Calculations on radium americium iridium oxide (Ra₂AmIrO₆) in Fm3̄m, #225 with r2SCAN yield an intraband plasma frequency of 1.21 eV, a root-mean-square Fermi velocity of 2.08 ×10⁵ m/s, a product of resistivity and mean free path of 74.2 ×10⁻¹⁶ Ω m² and a transport spin polarization of 100 %.

With r2SCAN, we obtain for MnPt6Ge in P4/mmm an intraband plasma frequency of 3.72 eV, a root-mean-square Fermi velocity of 3.44 ×10⁵ m/s, a product of resistivity and mean free path of 13.1 ×10⁻¹⁶ Ω m², a lowest Drude plasma frequency of 3.21 eV, a largest intraband plasma frequency of 3.95 eV and a resistivity scaling figure of merit ρλ for the best axis of 11.8 ×10⁻¹⁶ Ω m².

With r2SCAN+rVV10, we obtain for Eu₃TaAs₃O in Pnma, #62 an intraband plasma frequency of 0.38 eV, a root-mean-square Fermi velocity of 1.17 ×10⁵ m/s, a product of resistivity and mean free path of 470 ×10⁻¹⁶ Ω m², a lowest Drude plasma frequency of 0.34 eV, a largest intraband plasma frequency of 0.44 eV and a resistivity scaling figure of merit ρλ for the best axis of 357 ×10⁻¹⁶ Ω m².

With r2SCAN, we obtain for titanium monosulphide (TiS) in Pnma, #62 an intraband plasma frequency of 2.26 eV, a root-mean-square Fermi velocity of 2.64 ×10⁵ m/s, a product of resistivity and mean free path of 28.5 ×10⁻¹⁶ Ω m², a lowest Drude plasma frequency of 1.81 eV, a largest intraband plasma frequency of 2.54 eV and a resistivity scaling figure of merit ρλ for the best axis of 24.0 ×10⁻¹⁶ Ω m².

With r2SCAN, we obtain for Ti₈Al₄CO₃ in P3̄m1, #164 an intraband plasma frequency of 2.47 eV, a root-mean-square Fermi velocity of 2.28 ×10⁵ m/s, a product of resistivity and mean free path of 20.3 ×10⁻¹⁶ Ω m², a lowest Drude plasma frequency of 1.19 eV, a largest intraband plasma frequency of 2.91 eV and a resistivity scaling figure of merit ρλ for the best axis of 14.7 ×10⁻¹⁶ Ω m².

Calculations on the Ta-Mo-Rh compound Ta₂MoRh in P4/mmm, #123 with r2SCAN yield an intraband plasma frequency of 5.10 eV, a root-mean-square Fermi velocity of 5.04 ×10⁵ m/s, a product of resistivity and mean free path of 10.1 ×10⁻¹⁶ Ω m², a lowest Drude plasma frequency of 4.92 eV, a largest intraband plasma frequency of 5.19 eV and a resistivity scaling figure of merit ρλ for the best axis of 9.57 ×10⁻¹⁶ Ω m².

With r2SCAN, we obtain for the Y-Ni-Cu compound YNi₃Cu₂ in P6/mmm, #191 an intraband plasma frequency of 3.88 eV, a root-mean-square Fermi velocity of 3.43 ×10⁵ m/s, a product of resistivity and mean free path of 12.0 ×10⁻¹⁶ Ω m², a lowest Drude plasma frequency of 3.53 eV, a largest intraband plasma frequency of 4.51 eV and a resistivity scaling figure of merit ρλ for the best axis of 10.5 ×10⁻¹⁶ Ω m².

With r2SCAN, we obtain for the La-Pd-Ag-Zn compound La₂Pd₄AgZn₃ in P4̄m2, #115 an intraband plasma frequency of 4.20 eV, a root-mean-square Fermi velocity of 5.41 ×10⁵ m/s, a product of resistivity and mean free path of 16.5 ×10⁻¹⁶ Ω m², a lowest Drude plasma frequency of 4.13 eV, a largest intraband plasma frequency of 4.32 eV and a resistivity scaling figure of merit ρλ for the best axis of 15.4 ×10⁻¹⁶ Ω m².